* O1 Sn5 Te4 in R3̄m: MACE-MPA-0 (machine-learned potential) lowest optical-branch frequency at the BZ center (negative for an imaginary mode) -223.3 cm⁻¹
* InAl5P5Sb in Cm: MACE-MPA-0 (machine-learned potential) lowest optical-branch frequency at the BZ center (negative for an imaginary mode) 68.13 cm⁻¹
* InGaAl2O6 in Cm: GGA-PBEsol lowest optical-branch frequency at the BZ center (negative for an imaginary mode) 65.76 cm⁻¹, orientationally averaged electronic relative permittivity ε_r,∞ 3.980, directionally averaged long-wavelength refractive index 1.995
* Al1 Cd3 Pt4 in I4/mmm: GGA-PBEsol lowest optical-branch frequency at the BZ center (negative for an imaginary mode) 67.38 cm⁻¹